Computed values

Compound; Space group; Case; Theory; Remark; Result
Ru₂PdPtO₈; Immm, orthorhombic; -; HISS; -; atomic volume 10.3 Å^3/atom
LuAuSTe; R3̄m, rhombohedral; -; r2SCAN+D3(BJ); doubtful: the gap is so narrow that the bands may be inverted; mh* (harmonic average over directions) 0.064 mₑ
Sn₄Te₄SSe₃; Cm, monoclinic; -; TM; -; D(E) averaged from about 0.4 eV below to about 0.4 eV above EF 0.500 states/eV per atom
ZnHg3S4; I-42m; -; MACE-MPA-0 (machine-learned potential); -; atomic volume 25.1 Å^3/atom
ScSbO₄; Cmmm, orthorhombic; -; PBEsol; -; bulk modulus B 183 GPa
RbClF₂; C2/m, monoclinic; -; r2SCAN; -; "softest optical mode frequency at q = 0 (negative if unstable) 85.12 cm-1; orientationally averaged electronic relative permittivity εr,∞ 2.098; n∞ (orientational average) 1.448"
CrCu8; I4/mmm; -; PBEsol; -; magnetic moment 0.44 μB per atom
TiSiO₄; I4̄m2, tetragonal; -; PBEsol; -; E_form -2.91 eV per atom
MgAg₂SnS₄; P4̄2m, tetragonal; ε_biax = -3% in the (001) plane; r2SCAN; -; softest optical mode frequency at q = 0 (negative if unstable) 33.73 cm-1
Mg2Ta2O7; C2/m; -; PBEsol; -; "speed of sound (shear waves, polycrystal) 2.358 km s⁻¹; θD^el 331.7 K"
Ag2Ni3Sn2; R-3m; -; MACE-MPA-0 (machine-learned potential); -; atomic volume 16.3 Å^3/atom
MnCd₃Te₄; P4̄3m, cubic; -; HSE06; not the ground state; calculated bandgap energy 1.56 eV
ScAgTe₂; P3m1, trigonal; -; r2SCAN; -; E_form -0.91 eV per atom
CsSeO4; P-1; -; OFR2; doubtful: it relaxed to a cell whose proportions differ from the given one's by over 8%; E_form -0.97 eV per atom
Cr2InB; P63/mmc; -; PBEsol+SOC; -; magnetic moment 0.22 μB per atom
Ag₂ZnGeTe₄; I4̄2m, tetragonal; -; r2SCAN+SOC; doubtful: it includes the strain energy of another functional's geometry; E_form -0.19 eV per atom
ZnSnTeO6; P312; -; PBEsol+D3(BJ)+U; doubtful; mh* (harmonic average over directions) 3.291 mₑ
SrZn₂GaSi; I4mm, tetragonal; +0.8% uniaxial deformation along [100]; MACE-MPA-0 (machine-learned potential); -; "strain energy 0.341 meV per atom; uniaxial stress (tension positive) 0.682 GPa"
O3-NaCoO₂; R3̄m, rhombohedral; -; r2SCAN; doubtful: two programs disagree under PBEsol; calculated bandgap energy 1.77 eV
TiNbWAl; P4mm, tetragonal; pressurized to 7.5 GPa; WC; -; "D(E) averaged from about 0.2 eV below to about 0.2 eV above EF 0.543 states/eV per atom; Fermi velocity averaged over the Fermi surface 2.905 10⁵ m/s"
In₄P₂AsSb; P3m1, trigonal; -; r2SCAN; -; softest optical mode frequency at q = 0 (negative if unstable) 31.86 cm-1
ordered W₀.₅Mo₀.₅C; P6̄, hexagonal; -; r2SCAN; -; "phonon-limited in-plane resistivity ρab at 300 K 20.12 μΩ-cm; phonon-limited electrical resistivity ρc at 300 K 30.69 μΩ-cm; electron-phonon coupling parameter 0.271; mean free path le of conduction electrons at 300 K 10.42 nm"
Cu₂GeS₂Se; Imm2, orthorhombic; -; PBEsol; -; E_form -0.33 eV per atom
MgZn₅TeSSe₄; Cm, monoclinic; -; r2SCAN; -; "orientationally averaged electronic relative permittivity εr,∞ 6.053; n∞ (orientational average) 2.460"